Crystal & Symmetry & lab value & Method & Remark & net magnetization [Bohr magnetons per atom] \\
\hline
brown-phase BaLa2CuO5 & - & saturation moment per atom = 0.95 μB (La 422-phase, tetragonal P4/mbm, per Cu atom) & PBE & - & 0.11 \\
LaTaN2I2 & P2/m & - & r²SCAN+rVV10 & - & 0.00 \\
potassium iridium oxide (K2IrO3) & Immm & - & r²SCAN+rVV10 & the magnetic order is undecided & 0.00 \\
iridium indium gallium sulfide (Ir3InGaS2) & R-3m & - & r²SCAN & - & 0.00 \\
lithium yttrium rhodium boride (LiYRh4B4) & F222 & - & PBE & - & 0.00 \\
NiPS & C2/c & - & r²SCAN & - & 0.00 \\
Ag2Se (silver(I) selenide) & Cmc21 & - & r²SCAN+rVV10 & - & 0.00 \\
GdCu2MnO6 & C2/m & - & r²SCAN & - & 0.70 \\
Fe2TiSb & Fm-3m & - & r²SCAN & - & 0.00 \\
Mg2Si (magnesium silicide) & Cmmm & - & PBE & - & 0.00 \\
Lu-Ni-Tl compound LuNi2Tl & Fm-3m & - & r²SCAN & - & 0.00 \\
sodium vanadium fluoride (NaV2F6) & C2/m & - & r²SCAN+rVV10 & the magnetic order is undecided & 0.56 \\
Ca-Mn-Ga compound CaMn2Ga2 & C2/m & - & r²SCAN & - & 0.00 \\
tantalum niobium nitride (Ta3Nb5N12) & Pm & - & r²SCAN & - & 0.00 \\
double perovskite Pb2MgTeO6 & R-3 & - & r²SCANh & - & 0.00 \\
Y-Ni-Pd-Tl compound Y3NiPd2Tl3 & P-6 & - & r²SCAN & - & 0.00 \\